Computed values

| Formula | Space group | Case | measured | Functional | Remark | Result |
|---|---|---|---|---|---|---|
| HgNaPS4 | I-4 | (100) surface, thickness t = 12.7 Å | - | HISS | doubtful: the cells may differ in a second way, such as a distortion that only some of them made, so their differences needn't come from the stated change | calculated smallest direct gap 3.840 eV |
| ZnTlCl3 | C2/m | (001) surface, thickness t = 9.7 Å | - | HSE12 | - | calculated smallest direct gap 5.654 eV |
| Mg3N2 | P63/mmc | - | Mg3N2 (anti-bixbyite, Ia-3): band gap = 2.8 eV | r²SCAN | - | calculated smallest direct gap 1.938 eV |
| CaSrSi | F-43m | (110) surface, thickness t = 10.4 Å | - | HSE06 | - | calculated smallest direct gap 0.960 eV |
| CsTeSe3 | P21/c | (001) surface, 6.5 Å film | - | v2-sregTM | - | calculated smallest direct gap 0.688 eV |
| In2TeS4 | I4/m | (100) surface, thickness t = 7.3 Å | - | HISS+SOC | - | calculated smallest direct gap 3.142 eV |
| Tl3Cs2Cl5 | C2/m | (100) surface, thickness t = 6.7 Å | - | HSE06 | - | calculated smallest direct gap 4.218 eV |
| ordered In0.5Al0.5P | I-42d | (110) surface, thickness t = 4.0 Å | In0.5Al0.5P (alloy, F-43m): smallest direct gap = 2.61 eV (film, 6e+17 carriers per cm³, p-type cladding layer in laser structure, photoreflectance) | HSE06 | - | calculated smallest direct gap 2.941 eV |
| SrLiP | P-6m2 | - | - | HSE06 | - | calculated smallest direct gap 1.770 eV |
| Ba2CaAg2S4 | C2/m | (010) surface, 4.0 Å film | - | SOGGA | - | calculated smallest direct gap 1.847 eV |
| KCl2 | C2/m | (010) surface, thickness t = 8.6 Å | - | HSE12 | - | calculated smallest direct gap 3.986 eV |
| MgCd2SSe2 | P3m1 | - | - | HISS+SOC | - | calculated smallest direct gap 2.193 eV; hole mass (harmonic mean over directions) 0.485 m_e |